Computed values

| crystal | space group | system | method | result |
|---|---|---|---|---|
| PtRh₂Co | No. 119 | keeping the RuRh₂Pt lattice | PBEsol+DMFT | maximum dynamically screened moment of a d shell in the paramagnetic state 1.454 μB; highest instantaneous on-site magnetic moment of the d electrons 1.883 μB; quasiparticle mass enhancement 2.500 |
| CrNb₅ | No. 65 | - | HSEsol | V/N 16.4 Å³ per atom |